Calculated properties

Within HSE06, In3Ti [I4/mmm] is found to have a DOS near E_F (about ±0.2 eV) of 0.364 states/eV per atom, a ⟨v_F⟩ of 6.259 10⁵ m/s, an arithmetic mean of the Voigt and Reuss shear moduli of 46.13 GPa, a VRH-averaged elastic modulus E of 116.9 GPa, an elastic stiffness coefficient c11 of 138.0 GPa and an elastic stiffness coefficient c12 of 81.36 GPa. ordered Sr0.5Ca0.5Br [R-3m] was studied in optB86b-vdW, where its DOS near E_F (about ±0.2 eV) equals 0.601 states/eV per atom and its ⟨v_F⟩ equals 3.290 10⁵ m/s. AgCu2Sr [R-3m] was studied in HSE06, where its DOS near E_F (about ±0.2 eV) equals 0.321 states/eV per atom and its ⟨v_F⟩ equals 7.764 10⁵ m/s. Within r2SCAN, NiPdPt8 [P4/m] (+1.6% equibiaxial strain in (001)) (remark: doubtful: the run may have ended in a false, metastable or unconverged electronic or spin state) is found to have a DOS near E_F (about ±0.2 eV) of 1.349 states/eV per atom, a near-E_F spin polarization of -23.72 %, a maximum atom-resolved spin moment of 1.082 μB and an E_strained − E_unstrained of 5.100 meV/atom.